First-principles data

1. IrPt₈ in I4/mmm, #139: PBEsol volume per atom 14.9 Å³/atom
2. ZrSnSe₄ in Pmn2₁, #31, ultrathin sheet, 1L nanosheet: TM average DOS within approximately ±0.2 eV of the Fermi level 0.187 states/eV per atom
3. (010)-oriented Y₂PtSi surface in Amm2, #38, 9.9 Å thick: r2SCAN+SOC average DOS within approximately ±0.2 eV of the Fermi level 0.785 states/eV per atom
4. RhAuCu₂ in P4/mmm, #123: r2SCAN average DOS within approximately ±0.4 eV of the Fermi level 0.909 states/eV per atom
5. Ba3RaF8 in Pm-3m: r2SCAN hole eff. mass (directional harmonic avg.) 3.036 m_e, Hill-averaged shear modulus G_H 24.68 GPa, polycrystalline Young's modulus (Hill) 65.05 GPa, ΔE_mix vs. Fm3̄m RaF₂ and Fm3̄m BaF₂ 2.537 meV per atom, Voigt-Reuss-Hill Poisson ratio ν_VRH 0.318, isotropic aggregate V_P 4.141 km s⁻¹
6. Nb₂Ir₉Rh in P4/mmm, #123: HSE06 elastic stiffness constant C33 604.8 GPa, elastic stiffness constant C44 257.5 GPa, Voigt-Reuss-Hill Poisson ratio ν_VRH 0.238
7. MgYAu2 in P4/mmm, (110) surface, 9.6 Å film: HSE06 E_vac − E_F 3.48 eV
8. MgPd₂Cu in P4/mmm, #123, neutral B interstitial, 32-atom host supercell, chemical potentials taken from the elemental phases: WC (remark: doubtful: it includes the strain energy of another functional's geometry) E_form -0.08 eV
9. (010)-oriented Zn₅S₂SeTe₂ surface in Cm, #8, 8.1 Å thick: r2SCAN calculated E_g (direct) 2.568 eV
10. Sc₄RhInGa₂ in R3̄m, #166: MACE-MPA-0 (machine-learned potential) volume per atom 19.5 Å³/atom
11. Y3Rh2In in P4/mmm: PET-MAD-S 1.6 (machine-learned potential) B_0 77 GPa
12. ZrHg in P4/mmm: r2SCAN a-axis length 3.155 Å, cell parameter along the c axis 4.257 Å [experiment: a = 3.15, c = 4.17 Å (tetragonal, AuCu type)]
13. (001)-oriented WRh₂ surface in I4₁/amd, #141, 11.5 Å thick: r2SCAN E_vac − E_F 4.99 eV
14. NiF₂ in Cmmm, #65, Fe replacing Ni, substitution level 1/8: PBEsol (remark: doubtful: it relaxed to a cell whose proportions differ from the given one's by over 8%) ΔE_sub -0.64 eV
15. La6Ge3I5 in P-1, Se substituting for I (site 2 of 3), 1 in 10: r2SCAN a-axis length 4.475 Å, lattice parameter b 10.05 Å, cell parameter along the c axis 12.13 Å, ⟨d_NN⟩ (dopant site, 3-fold coordination) 2.915 Å, relative change in mean atomic volume 0.189 %
16. (001)-oriented CuTeSe surface in P2₁3, #198, 12.6 Å thick: r2SCAN average distance from each atom to its closest neighbor 2.545 Å, vertical distance between the film's topmost and bottommost nuclei 11.22 Å, separation of the closest pair of atoms 2.500 Å